First-principles data

- Cs$_2$Te$_5$ (space group C2/m): r2SCAN+rVV10 Fröhlich phonon emission time of a hot electron 16.0 fs, hot-electron cooling rate via polar phonon emission 0.368 eV/ps, m$_e$* (hot electrons) 0.310 mₑ, hot-hole Fröhlich scattering time for phonon emission 20.5 fs, Fröhlich cooling rate of a hot hole 0.270 eV/ps, hot-hole effective mass m$_h$* 0.480 mₑ
- MgCdSn$_2$P$_4$ (space group I$\bar{4}$): r²SCAN Fröhlich phonon emission time of a hot electron 58.7 fs, hot-electron cooling rate via polar phonon emission 0.577 eV/ps, m$_e$* (hot electrons) 0.154 mₑ, hot-hole Fröhlich scattering time for phonon emission 28.4 fs, Fröhlich cooling rate of a hot hole 1.191 eV/ps, hot-hole effective mass m$_h$* 0.740 mₑ
- Li$_2$CdSe$_2$ (space group R3m): r²SCAN Fröhlich phonon emission time of a hot electron 14.7 fs, hot-electron cooling rate via polar phonon emission 1.920 eV/ps, m$_e$* (hot electrons) 0.200 mₑ, hot-hole Fröhlich scattering time for phonon emission 6.6 fs, Fröhlich cooling rate of a hot hole 4.290 eV/ps, hot-hole effective mass m$_h$* 1.134 mₑ